Calculated properties

According to SevenNet-l3i5 (machine-learned potential), MnSi2 (space group P4/mmm) has a c$_{44}$ of 26.99 GPa, a ν$_{VRH}$ of 0.427, a longitudinal acoustic velocity (polycrystalline average) of 7.382 km s⁻¹, a polycrystalline transverse sound velocity of 2.632 km s⁻¹ and a Θ$_{D}$ (elastic) of 378.8 K.
At the PET-OMat-S (machine-learned potential) level, LaCoCd5 (space group P4/mmm) shows a c$_{44}$ of 22.65 GPa, a ν$_{VRH}$ of 0.332, a longitudinal acoustic velocity (polycrystalline average) of 3.221 km s⁻¹, a polycrystalline transverse sound velocity of 1.616 km s⁻¹ and a Θ$_{D}$ (elastic) of 187.1 K.
According to PBEsol, Hg$_{3}$STe$_{2}$ (space group P3m1) has a c$_{44}$ of 11.74 GPa, a ν$_{VRH}$ of 0.365, a longitudinal acoustic velocity (polycrystalline average) of 2.837 km s⁻¹, a polycrystalline transverse sound velocity of 1.309 km s⁻¹ and a Θ$_{D}$ (elastic) of 139.2 K.
At the MACE-MPA-0 (machine-learned potential) level, the titanium niobium antimonide TiNb$_{5}$Sb$_{2}$ (space group P$\bar{4}$m2) shows a c$_{44}$ of 83.18 GPa, a ν$_{VRH}$ of 0.292, a longitudinal acoustic velocity (polycrystalline average) of 5.976 km s⁻¹, a polycrystalline transverse sound velocity of 3.240 km s⁻¹ and a Θ$_{D}$ (elastic) of 406.3 K.
At the PET-OMat-S+D3(BJ) (machine-learned potential) level, the rubidium copper telluride RbCuTe (space group P6$_{3}$/mmc) shows a c$_{44}$ of 15.61 GPa, a ν$_{VRH}$ of 0.236, a longitudinal acoustic velocity (polycrystalline average) of 3.382 km s⁻¹, a polycrystalline transverse sound velocity of 1.988 km s⁻¹ and a Θ$_{D}$ (elastic) of 211.5 K.
At the PET-OMAD-S (machine-learned potential) level, AgCuPS4 (space group I-4) shows a c$_{44}$ of 16.51 GPa, a ν$_{VRH}$ of 0.399, a longitudinal acoustic velocity (polycrystalline average) of 3.859 km s⁻¹, a polycrystalline transverse sound velocity of 1.581 km s⁻¹ and a Θ$_{D}$ (elastic) of 194.0 K.
At the PET-MAD-S 1.6 (machine-learned potential) level, Mg$_{3}$Zn$_{2}$Sn intermetallic (space group P4/mmm) shows a c$_{44}$ of 14.90 GPa, a ν$_{VRH}$ of 0.353, a longitudinal acoustic velocity (polycrystalline average) of 3.852 km s⁻¹, a polycrystalline transverse sound velocity of 1.835 km s⁻¹ and a Θ$_{D}$ (elastic) of 228.7 K.
According to PET-OMAD-S (machine-learned potential), the sodium gallium silicide NaGaSi (space group P4/nmm) has a c$_{44}$ of 17.89 GPa, a ν$_{VRH}$ of 0.322, a longitudinal acoustic velocity (polycrystalline average) of 4.157 km s⁻¹, a polycrystalline transverse sound velocity of 2.131 km s⁻¹ and a Θ$_{D}$ (elastic) of 258.7 K.
At the PET-OMAD-S (machine-learned potential) level, SrMg$_{5}$Bi$_{4}$ intermetallic (space group P$\bar{3}$m1) shows a c$_{44}$ of 19.15 GPa, a ν$_{VRH}$ of 0.284, a longitudinal acoustic velocity (polycrystalline average) of 3.198 km s⁻¹, a polycrystalline transverse sound velocity of 1.755 km s⁻¹ and a Θ$_{D}$ (elastic) of 188.7 K.
According to PBEsol, In3GaAsSb3 (space group R3m) has a c$_{44}$ of 20.80 GPa, a ν$_{VRH}$ of 0.289, an empirical-model Hv of 3.477 GPa, a longitudinal acoustic velocity (polycrystalline average) of 3.714 km s⁻¹, a polycrystalline transverse sound velocity of 2.022 km s⁻¹ and a Θ$_{D}$ (elastic) of 212.7 K.
At the MACE-MPA-0 (machine-learned potential) level, Rb$_{2}$AsCl$_{5}$ (space group I4mm) shows a c$_{44}$ of 5.27 GPa, a ν$_{VRH}$ of 0.262, a longitudinal acoustic velocity (polycrystalline average) of 2.646 km s⁻¹, a polycrystalline transverse sound velocity of 1.503 km s⁻¹ and a Θ$_{D}$ (elastic) of 154.3 K.
At the PBEsol level, IrIn$_{2}$ intermetallic (space group I4/mcm) shows a c$_{44}$ of 51.94 GPa, an isotropically averaged Drude plasma energy of 6.273 eV, a bare in-plane plasma frequency ω$_{p}$,ab of 6.711 eV, an intraband plasma frequency ω$_{p}$ (E ∥ c) of 5.289 eV, a ⟨ρλ⟩ (orientational average) of 10.00 10⁻¹⁶ Ω m² and an ab-plane ρ × λ of 8.975 10⁻¹⁶ Ω m².
According to SevenNet-0 (machine-learned potential), Ca$_{2}$Pd intermetallic (space group I4/mmm) has a c$_{44}$ of 10.86 GPa, a ν$_{VRH}$ of 0.292, a longitudinal acoustic velocity (polycrystalline average) of 3.510 km s⁻¹, a polycrystalline transverse sound velocity of 1.903 km s⁻¹ and a Θ$_{D}$ (elastic) of 206.6 K.
At the PBEsol level, the lutetium scandium aluminum oxide LuScAl$_{2}$O$_{6}$ (space group R3) shows a c$_{44}$ of 100.6 GPa, a maximum zone-centre phonon frequency ω$_{max}$ of the modelled cell of 717.2 cm⁻¹, a mixing energy relative to LuSc$_{3}$O$_{6}$ and LuAl$_{3}$O$_{6}$ in the R3 structure of -20.46 meV/atom, a ν$_{VRH}$ of 0.258, a longitudinal acoustic velocity (polycrystalline average) of 7.071 km s⁻¹ and a polycrystalline transverse sound velocity of 4.037 km s⁻¹.
At the MACE-MPA-0 (machine-learned potential) level, Cu$_{2}$AuAsSe$_{4}$ (space group I$\bar{4}$2m) shows a c$_{44}$ of 13.56 GPa, a maximum zone-centre phonon frequency ω$_{max}$ of the modelled cell of 200.0 cm⁻¹, a ν$_{VRH}$ of 0.395, a longitudinal acoustic velocity (polycrystalline average) of 3.287 km s⁻¹, a polycrystalline transverse sound velocity of 1.368 km s⁻¹ and a Θ$_{D}$ (elastic) of 160.9 K.
According to SevenNet-l3i5 (machine-learned potential), Pt3Hg2 (space group P-3m1) has a c$_{44}$ of 17.59 GPa, a ν$_{VRH}$ of 0.424, a longitudinal acoustic velocity (polycrystalline average) of 3.137 km s⁻¹, a polycrystalline transverse sound velocity of 1.140 km s⁻¹ and a Θ$_{D}$ (elastic) of 147.5 K.
At the PET-OMAD-S (machine-learned potential) level, Mo$_{5}$Nb$_{3}$ intermetallic (space group P4/mmm) shows a c$_{44}$ of 61.01 GPa, a ν$_{VRH}$ of 0.343, a longitudinal acoustic velocity (polycrystalline average) of 5.717 km s⁻¹, a polycrystalline transverse sound velocity of 2.794 km s⁻¹ and a Θ$_{D}$ (elastic) of 370.3 K.
According to MACE-MPA-0 (machine-learned potential), Lu$_{3}$Sb$_{2}$S (space group P$\bar{3}$m1) has a c$_{44}$ of 59.24 GPa, a ν$_{VRH}$ of 0.259, a longitudinal acoustic velocity (polycrystalline average) of 3.761 km s⁻¹, a polycrystalline transverse sound velocity of 2.145 km s⁻¹ and a Θ$_{D}$ (elastic) of 242.2 K.
According to PET-OMat-S (machine-learned potential), the vanadium molybdenum aluminum carbide V$_{3}$Mo$_{3}$Al$_{2}$C$_{4}$ (space group P$\bar{3}$m1) has a c$_{44}$ of 134.2 GPa, a ν$_{VRH}$ of 0.258, a longitudinal acoustic velocity (polycrystalline average) of 7.428 km s⁻¹, a polycrystalline transverse sound velocity of 4.244 km s⁻¹ and a Θ$_{D}$ (elastic) of 617.0 K.
At the PET-OMAD-S (machine-learned potential) level, the magnesium aluminum selenide MgAl$_{2}$Se$_{4}$ (space group P$\bar{4}$2m) shows a c$_{44}$ of 21.79 GPa, a ν$_{VRH}$ of 0.293, a longitudinal acoustic velocity (polycrystalline average) of 4.191 km s⁻¹, a polycrystalline transverse sound velocity of 2.266 km s⁻¹ and a Θ$_{D}$ (elastic) of 258.3 K.
According to PET-MAD-S 1.6 (machine-learned potential), Hg$_{5}$SSe$_{3}$Te (space group R3m) has a c$_{44}$ of 11.06 GPa, a ν$_{VRH}$ of 0.368, a longitudinal acoustic velocity (polycrystalline average) of 2.847 km s⁻¹, a polycrystalline transverse sound velocity of 1.303 km s⁻¹ and a Θ$_{D}$ (elastic) of 140.5 K.
At the PET-MAD-S 1.6 (machine-learned potential) level, ScPt$_{2}$Ga intermetallic (space group I4/mmm) shows a c$_{44}$ of 53.50 GPa and a ν$_{VRH}$ of 0.366.
According to PET-OMat-S (machine-learned potential), Pd5Sn7 (space group I4mm) has a c$_{44}$ of 18.13 GPa, a ν$_{VRH}$ of 0.356, a longitudinal acoustic velocity (polycrystalline average) of 3.637 km s⁻¹, a polycrystalline transverse sound velocity of 1.719 km s⁻¹ and a Θ$_{D}$ (elastic) of 206.4 K.
According to PET-OMat-S (machine-learned potential), Sc$_{2}$SeS (space group R$\bar{3}$m) has a c$_{44}$ of 64.10 GPa, a ν$_{VRH}$ of 0.287, a longitudinal acoustic velocity (polycrystalline average) of 5.756 km s⁻¹, a polycrystalline transverse sound velocity of 3.145 km s⁻¹ and a Θ$_{D}$ (elastic) of 389.8 K.
At the PET-MAD-S 1.6 (machine-learned potential) level, the lithium rhodium sulfide LiRhS$_{2}$ (space group R$\bar{3}$m) shows a c$_{44}$ of 27.81 GPa, a ν$_{VRH}$ of 0.292, a longitudinal acoustic velocity (polycrystalline average) of 5.047 km s⁻¹, a polycrystalline transverse sound velocity of 2.733 km s⁻¹ and a Θ$_{D}$ (elastic) of 361.4 K.
According to PET-OMAD-S (machine-learned potential), the barium arsenide BaAs (space group P$\bar{6}$m2) has a c$_{44}$ of 16.28 GPa, a ν$_{VRH}$ of 0.302, a longitudinal acoustic velocity (polycrystalline average) of 3.182 km s⁻¹, a polycrystalline transverse sound velocity of 1.694 km s⁻¹ and a Θ$_{D}$ (elastic) of 172.6 K.
At the MACE-MPA-0 (machine-learned potential) level, Mg2Zn3O5 (space group R3m) shows a c$_{44}$ of 38.21 GPa, a ν$_{VRH}$ of 0.339, a longitudinal acoustic velocity (polycrystalline average) of 6.474 km s⁻¹, a polycrystalline transverse sound velocity of 3.198 km s⁻¹ and a Θ$_{D}$ (elastic) of 462.7 K.
At the SevenNet-0 (machine-learned potential) level, Y$_{2}$Ru$_{3}$Pt intermetallic (space group R$\bar{3}$m) shows a c$_{44}$ of 25.53 GPa, a ν$_{VRH}$ of 0.433, a longitudinal acoustic velocity (polycrystalline average) of 4.587 km s⁻¹, a polycrystalline transverse sound velocity of 1.572 km s⁻¹ and a Θ$_{D}$ (elastic) of 202.1 K.
According to PET-MAD-S 1.6 (machine-learned potential), Nb$_{6}$CN$_{5}$ (space group P$\bar{3}$1m) has a c$_{44}$ of 174.7 GPa, a ν$_{VRH}$ of 0.212, a longitudinal acoustic velocity (polycrystalline average) of 7.829 km s⁻¹, a polycrystalline transverse sound velocity of 4.733 km s⁻¹ and a Θ$_{D}$ (elastic) of 704.5 K.
At the PBEsol level, KMg$_{4}$Bi$_{3}$ intermetallic (space group R$\bar{3}$m) shows a c$_{44}$ of 15.79 GPa, a ν$_{VRH}$ of 0.248, a longitudinal acoustic velocity (polycrystalline average) of 3.049 km s⁻¹, a polycrystalline transverse sound velocity of 1.764 km s⁻¹ and a Θ$_{D}$ (elastic) of 184.2 K.
At the MACE-MPA-0 (machine-learned potential) level, Cu$_{2}$Zn$_{4}$GeSi (space group P$\bar{6}$m2) shows a c$_{44}$ of 8.17 GPa, a ν$_{VRH}$ of 0.436, a longitudinal acoustic velocity (polycrystalline average) of 4.007 km s⁻¹, a polycrystalline transverse sound velocity of 1.352 km s⁻¹ and a Θ$_{D}$ (elastic) of 185.0 K.
At the SevenNet-0 (machine-learned potential) level, the calcium rhodium silicide CaRhSi (space group P4/nmm) shows a c$_{44}$ of 28.98 GPa, a ν$_{VRH}$ of 0.286, a longitudinal acoustic velocity (polycrystalline average) of 4.694 km s⁻¹, a polycrystalline transverse sound velocity of 2.571 km s⁻¹ and a Θ$_{D}$ (elastic) of 313.5 K.